DFT results

r2SCAN+rVV10 predicts that LaPS4 in No. 11 has a P–S nearest-neighbor distance of 2.00 Å and a La–S nearest-neighbor distance of 2.85 Å.
r²SCAN predicts that CrRu in No. 65 has a first-neighbor distance r(Cr–Cr) of 2.42 Å and a Cr–Ru nearest-neighbor distance of 2.59 Å.
r2SCAN+rVV10 gives OsCl3 in No. 166 an Os–Cl nearest-neighbor distance of 2.26 Å.
r2SCAN+rVV10 gives KYCl4 in P2/c an Y–Cl nearest-neighbor distance of 2.53 Å and a K–Cl nearest-neighbor distance of 3.04 Å.
r²SCAN predicts that Fe4IrAl5 in No. 47 has a Fe–Al nearest-neighbor distance of 2.48 Å and an Ir–Al nearest-neighbor distance of 2.61 Å.
r2SCAN+U predicts that KWF6 in No. 71 has a W–F nearest-neighbor distance of 1.89 Å and a K–F nearest-neighbor distance of 2.61 Å.
r2SCAN+rVV10 gives C11H16Cl2CuN4 in No. 2 a N–H nearest-neighbor distance of 1.02 Å, a H–C nearest-neighbor distance of 1.09 Å, a N–C nearest-neighbor distance of 1.34 Å, a first-neighbor distance r(C–C) of 1.39 Å, a N–Cu nearest-neighbor distance of 1.97 Å and a H–Cl nearest-neighbor distance of 2.14 Å.
r2SCAN+rVV10 gives Fr5RbH6 in No. 12 a Rb–H nearest-neighbor distance of 3.03 Å and a Fr–H nearest-neighbor distance of 3.16 Å.
r²SCAN gives Ca2(SO4)2·H2O in No. 144 a H–O nearest-neighbor distance of 0.96 Å, a S–O nearest-neighbor distance of 1.47 Å and a Ca–O nearest-neighbor distance of 2.35 Å.
r²SCAN predicts that SrAgCu2F8 in No. 82 has a Cu–F nearest-neighbor distance of 1.82 Å, an Ag–F nearest-neighbor distance of 2.30 Å and a Sr–F nearest-neighbor distance of 2.45 Å.
r²SCAN predicts that Sc6AgIn5 in Cmmm has a Sc–In nearest-neighbor distance of 3.05 Å and a Sc–Ag nearest-neighbor distance of 3.08 Å.
r2SCAN+rVV10 predicts that Sr3Sc2Bi4 in No. 12 has a Sc–Bi nearest-neighbor distance of 2.79 Å and a Sr–Bi nearest-neighbor distance of 3.33 Å.
r²SCAN gives V2CrPd8 in No. 12 a V–Pd nearest-neighbor distance of 2.64 Å and a Cr–Pd nearest-neighbor distance of 2.70 Å.
r2SCAN+U gives Fe(SO4)2 in No. 146 a S–O nearest-neighbor distance of 1.45 Å and a Fe–O nearest-neighbor distance of 1.99 Å.
r²SCAN predicts that V12NiAl3 in No. 47 has a first-neighbor distance r(V–V) of 2.19 Å, a V–Ni nearest-neighbor distance of 2.60 Å and a V–Al nearest-neighbor distance of 2.62 Å.
r²SCAN gives TiAg3Zn12 in No. 123 a first-neighbor distance r(Zn–Zn) of 2.67 Å, an Ag–Zn nearest-neighbor distance of 2.69 Å and a Ti–Zn nearest-neighbor distance of 2.71 Å.
r²SCAN predicts that Ag5Au7 in No. 12 has a first-neighbor distance r(Ag–Ag) of 2.89 Å, an Ag–Au nearest-neighbor distance of 2.89 Å and a first-neighbor distance r(Au–Au) of 2.90 Å.
r²SCAN predicts that Sc4SbPSe2 in No. 10 has a Sc–P nearest-neighbor distance of 2.65 Å, a Sc–Se nearest-neighbor distance of 2.72 Å and a Sc–Sb nearest-neighbor distance of 2.82 Å.
r2SCAN+rVV10 predicts that La6FeBi2 in No. 225 has a La–Fe nearest-neighbor distance of 2.60 Å and a La–Bi nearest-neighbor distance of 3.65 Å.
r²SCAN predicts that Li2ScPuS4 in No. 10 has a Sc–S nearest-neighbor distance of 2.60 Å, a Li–S nearest-neighbor distance of 2.65 Å and a Pu–S nearest-neighbor distance of 2.75 Å.
r2SCAN+rVV10 gives AgSe in No. 63 a first-neighbor distance r(Se–Se) of 2.35 Å and an Ag–Se nearest-neighbor distance of 2.51 Å.
r2SCAN+rVV10 predicts that C12H11BrN2O2S in No. 2 has a C–S nearest-neighbor distance of 1.72 Å and a H–Br nearest-neighbor distance of 2.27 Å.
r²SCAN gives Pu3O4Te in No. 123 a Pu–O nearest-neighbor distance of 2.28 Å and a Pu–Te nearest-neighbor distance of 3.44 Å.
r²SCAN gives MnFe in No. 8 a first-neighbor distance r(Fe–Fe) of 2.44 Å and a first-neighbor distance r(Mn–Mn) of 2.53 Å.